Calculated properties

Ga₃Ni₁₂V [P4/mmm, tetragonal] by MACE-MPA-0 (machine-learned potential) -> elastic constant C44 118.8 GPa, Poisson's ratio (Hill average) 0.291
Au₂CuNi₃Sn₆ [P3̄m1, trigonal] by PET-OMat-S (machine-learned potential) -> elastic constant C44 47.30 GPa, Poisson's ratio (Hill average) 0.323, longitudinal speed of sound in a polycrystal 3.847 km/s, transverse speed of sound in a polycrystal 1.967 km/s, elastic Debye temperature 243.8 K
CaGeSr [P6̄2m, hexagonal] by PET-MAD-S 1.6 (machine-learned potential) -> elastic constant C44 30.62 GPa, Poisson's ratio (Hill average) 0.216, longitudinal speed of sound in a polycrystal 4.288 km/s, transverse speed of sound in a polycrystal 2.581 km/s, elastic Debye temperature 272.0 K
GeS₂Sc₃ [P3̄m1, trigonal] by PET-OMat-S (machine-learned potential) -> elastic constant C44 68.95 GPa, Poisson's ratio (Hill average) 0.281
CsSbSn [P6₃mc, hexagonal] by PET-OMat-S (machine-learned potential) -> elastic constant C44 12.75 GPa, Poisson's ratio (Hill average) 0.301, longitudinal speed of sound in a polycrystal 2.565 km/s, transverse speed of sound in a polycrystal 1.368 km/s, elastic Debye temperature 129.9 K
FeGa₄Rh₅ [P4/mmm, tetragonal] by PET-OMat-S (machine-learned potential) -> elastic constant C44 76.98 GPa, Poisson's ratio (Hill average) 0.338, longitudinal speed of sound in a polycrystal 5.097 km/s, transverse speed of sound in a polycrystal 2.522 km/s, elastic Debye temperature 350.5 K
Ir₉ScTi₂ [P4/mmm, tetragonal] by PET-MAD-S 1.6 (machine-learned potential) -> elastic constant C44 200.9 GPa, Poisson's ratio (Hill average) 0.243
Sc4Rh2CuZn [R-3m] by MACE-MPA-0 (machine-learned potential) -> elastic constant C44 36.90 GPa, Poisson's ratio (Hill average) 0.330, longitudinal speed of sound in a polycrystal 4.899 km/s, transverse speed of sound in a polycrystal 2.469 km/s, elastic Debye temperature 318.4 K
CaGa₄Pt₆Sr [P6/mmm, hexagonal] by HSE06 -> elastic constant C44 63.80 GPa, highest zone-centre vibration of the computed cell 269.1 cm⁻¹, energy of mixing from SrPt3Ga2 and CaPt3Ga2 in the P6/mmm structure 0.413 meV/atom, Poisson's ratio (Hill average) 0.278, longitudinal speed of sound in a polycrystal 4.474 km/s, transverse speed of sound in a polycrystal 2.482 km/s
MoTaW₂ [P4mm, tetragonal] by PET-OMat-S (machine-learned potential) -> elastic constant C44 93.53 GPa, Poisson's ratio (Hill average) 0.322, longitudinal speed of sound in a polycrystal 4.955 km/s, transverse speed of sound in a polycrystal 2.537 km/s, elastic Debye temperature 332.4 K
F₃Ga [R3̄m, rhombohedral] by PET-MAD-S 1.6 (machine-learned potential) -> elastic constant C44 98.08 GPa, Poisson's ratio (Hill average) 0.289, longitudinal speed of sound in a polycrystal 7.294 km/s, transverse speed of sound in a polycrystal 3.971 km/s, elastic Debye temperature 557.1 K
BaCu₂In [P6₃/mmc, hexagonal] by MACE-MPA-0 (machine-learned potential) -> elastic constant C44 14.59 GPa, Poisson's ratio (Hill average) 0.292, longitudinal speed of sound in a polycrystal 3.188 km/s, transverse speed of sound in a polycrystal 1.727 km/s, elastic Debye temperature 194.2 K
Ni₃Ta₂ [P4/nmm, tetragonal] by MACE-MPA-0 (machine-learned potential) -> elastic constant C44 90.73 GPa, Poisson's ratio (Hill average) 0.313, longitudinal speed of sound in a polycrystal 4.651 km/s, transverse speed of sound in a polycrystal 2.426 km/s, elastic Debye temperature 336.7 K
AuC₂Na [P4/mmm, tetragonal] by SOGGA -> elastic constant C44 2.50 GPa, Poisson's ratio (Hill average) 0.288
Al₂MgPt₅ [I4/mmm, tetragonal] by MACE-MPA-0 (machine-learned potential) -> elastic constant C44 87.43 GPa, Poisson's ratio (Hill average) 0.321, longitudinal speed of sound in a polycrystal 4.281 km/s, transverse speed of sound in a polycrystal 2.200 km/s, elastic Debye temperature 297.1 K
Pt₃RhSc₃ [R3̄, rhombohedral] by PET-MAD-S 1.6 (machine-learned potential) -> elastic constant C44 17.58 GPa, Poisson's ratio (Hill average) 0.425
ordered Ag₂Te₀.₅Se₂.₅ [I4/m, tetragonal] by PET-OMat-S (machine-learned potential) -> elastic constant C44 17.00 GPa, Poisson's ratio (Hill average) 0.349, longitudinal speed of sound in a polycrystal 3.481 km/s, transverse speed of sound in a polycrystal 1.674 km/s, elastic Debye temperature 198.7 K
GeSc₈Se₄Sn₃ [R3̄m, rhombohedral] by PET-OMAD-S (machine-learned potential) -> elastic constant C44 66.53 GPa, highest zone-centre vibration of the computed cell 271.5 cm⁻¹, energy of mixing from Sc2GeSe and Sc2SnSe in the R-3m structure 23.52 meV/atom, Poisson's ratio (Hill average) 0.310, longitudinal speed of sound in a polycrystal 4.626 km/s, transverse speed of sound in a polycrystal 2.425 km/s
Al₃CoCu [R3m, rhombohedral] by SevenNet-l3i5 (machine-learned potential) -> elastic constant C44 36.89 GPa, Poisson's ratio (Hill average) 0.351, longitudinal speed of sound in a polycrystal 5.547 km/s, transverse speed of sound in a polycrystal 2.658 km/s, elastic Debye temperature 369.2 K
FeNi₃Pt₃ [R3m, rhombohedral] by PET-OMat-S (machine-learned potential) -> elastic constant C44 64.33 GPa, Poisson's ratio (Hill average) 0.327, longitudinal speed of sound in a polycrystal 4.663 km/s, transverse speed of sound in a polycrystal 2.364 km/s, elastic Debye temperature 332.7 K
Co₄NiPt [P6/mmm, hexagonal] by PET-OMat-S (machine-learned potential) -> elastic constant C44 38.52 GPa, Poisson's ratio (Hill average) 0.333, longitudinal speed of sound in a polycrystal 5.024 km/s, transverse speed of sound in a polycrystal 2.515 km/s, elastic Debye temperature 368.0 K
AlLaPb₂ [P3̄m1, trigonal] by SevenNet-0 (machine-learned potential) -> elastic constant C44 7.90 GPa, highest zone-centre vibration of the computed cell 215.6 cm⁻¹, Poisson's ratio (Hill average) 0.414, longitudinal speed of sound in a polycrystal 2.538 km/s, transverse speed of sound in a polycrystal 0.973 km/s, elastic Debye temperature 105.3 K
C₇Mo₃Nb₂W₂ [P3m1, trigonal] by MACE-MPA-0 (machine-learned potential) -> elastic constant C44 114.4 GPa, Poisson's ratio (Hill average) 0.329
Cs₃CuRb₂Sb₂ [R3̄m, rhombohedral] by HSE06 -> elastic constant C44 4.09 GPa, Poisson's ratio (Hill average) 0.292, longitudinal speed of sound in a polycrystal 2.286 km/s, transverse speed of sound in a polycrystal 1.238 km/s, elastic Debye temperature 117.4 K
MgNOSc [P4/mmm, tetragonal] by HSE06 -> elastic constant C44 163.6 GPa, Poisson's ratio (Hill average) 0.192, longitudinal speed of sound in a polycrystal 9.941 km/s, transverse speed of sound in a polycrystal 6.140 km/s, elastic Debye temperature 920.2 K
Ni5Cu4 [I4/mmm] by MACE-MPA-0 (machine-learned potential) -> elastic constant C44 107.9 GPa, Poisson's ratio (Hill average) 0.314, longitudinal speed of sound in a polycrystal 5.340 km/s, transverse speed of sound in a polycrystal 2.783 km/s, elastic Debye temperature 412.3 K
As₂MnY₆ [P6̄2m, hexagonal] by MACE-MPA-0 (machine-learned potential) -> elastic constant C44 40.42 GPa, Poisson's ratio (Hill average) 0.267, longitudinal speed of sound in a polycrystal 4.287 km/s, transverse speed of sound in a polycrystal 2.418 km/s, elastic Debye temperature 274.8 K
Al₇Co₅Cu₂ [P4/mmm, tetragonal] by SevenNet-l3i5 (machine-learned potential) -> elastic constant C44 86.21 GPa, Poisson's ratio (Hill average) 0.338
FeZr₃ [P4/mmm, tetragonal] by EAM (force field) -> elastic constant C44 72.03 GPa, Poisson's ratio (Hill average) 0.352, longitudinal speed of sound in a polycrystal 4.798 km/s, transverse speed of sound in a polycrystal 2.293 km/s, elastic Debye temperature 286.8 K
KRhSe₂ [C2/m, monoclinic] by PBEsol -> elastic constant C44 27.17 GPa, Poisson's ratio (Hill average) 0.276, longitudinal speed of sound in a polycrystal 4.253 km/s, transverse speed of sound in a polycrystal 2.366 km/s, elastic Debye temperature 277.6 K
Co₂Ir₃ [R3̄m, rhombohedral] by PET-OMat-S (machine-learned potential) -> elastic constant C44 136.2 GPa, Poisson's ratio (Hill average) 0.233, longitudinal speed of sound in a polycrystal 5.121 km/s, transverse speed of sound in a polycrystal 3.023 km/s, elastic Debye temperature 421.4 K
AgCuGe₂Sr [I4̄m2, tetragonal] by MACE-MPA-0 (machine-learned potential) -> elastic constant C44 28.34 GPa, Poisson's ratio (Hill average) 0.313